DFT results

DFT (r2SCAN) run on TiV3NiZn (I4/mmm, #139) (remark: doubtful: the cell and its end members may not have kept one structure) finished: alloy formation enthalpy from the P4/mmm parent compounds Ti4NiZn and V4NiZn = 57.52 meV atom⁻¹